First-principles data

monoclinic SbScSe<sub>2</sub>Te (Cm) by rVV10 -> formation energy -0.9 eV/atom
tetragonal intermetallic NbW<sub>4</sub> (I4/mmm) by SevenNet-0 (machine-learned potential) -> formation energy -0.1 eV/atom
GaAl2BN4 (Pm) by optPBE-vdW -> formation energy -1.1 eV/atom
trigonal GaAsSiTe (P3m1) by HSE06+D3(BJ) -> formation energy -0.2 eV/atom
hexagonal CuGeNS (P6<sub>3</sub>mc) by SevenNet-0 (machine-learned potential) -> formation energy 0.6 eV/atom
Lu2Si2S7 (C2/m) by r²SCAN -> formation energy -1.3 eV/atom
monoclinic PbGeO<sub>4</sub> (P2<sub>1</sub>/c) by WC -> formation energy -1.2 eV/atom
rhombohedral CuGeAsSe (R3m) by vdW-DF3-opt2 -> formation energy -0.1 eV/atom
hexagonal scandium gallium nitride Sc<sub>3</sub>GaN (P6<sub>3</sub>/mmc) by MACE-MPA-0 (machine-learned potential) -> formation energy -1.1 eV/atom
orthorhombic intermetallic Ru<sub>2</sub>IrAg (Pmmm) by PBEsol -> formation energy 0.4 eV/atom
tetragonal cesium sodium gold oxide Cs<sub>2</sub>NaAuO (P4/mmm) by PBEsol -> formation energy -0.7 eV/atom
tetragonal intermetallic MnCo<sub>5</sub>Ni<sub>2</sub> (I4/mmm) by MACE-MPA-0 (machine-learned potential) -> formation energy 0.0 eV/atom
Zn7Se2S4Te (Cm) by r2SCAN+D3(BJ)-ATM -> formation energy -0.9 eV/atom
orthorhombic intermetallic V<sub>6</sub>Mo<sub>3</sub>ZnW<sub>2</sub> (Immm) by MACE-MPA-0 (machine-learned potential) -> formation energy -0.1 eV/atom
orthorhombic Sc<sub>3</sub>AsS<sub>2</sub> (Immm) by HSE06 -> formation energy -1.9 eV/atom
ScGaN2 (Pmm2) by PET-OMat-S (machine-learned potential) -> formation energy -1.0 eV/atom